Simulation summary

Crystal & Case & Functional & Remark & Result \\
\hline
untwisted (0°) bilayer of PtS$_{2}$ atop HfS$_{2}$ under in-plane interlayer translation from AbC AbC to AbC BcA & stacking sequence read from the bottom up, capital letters denote anions, lattice-matched by strain & rev-vdW-DF2 & not checked against measurements & peak interlayer shear stress (out of AbC AbC stacking) 660 MPa \\
antiparallel bilayer of WSi2N4 sliding from AbBcBbA BaAcAaB to AbBcBbA CbBaBbC stacking & stacking written from the bottom layer up, anion sites capitalized & rev-vdW-DF2 & not checked against measurements & peak interlayer shear stress (out of AbBcBbA BaAcAaB stacking) 1118 MPa \\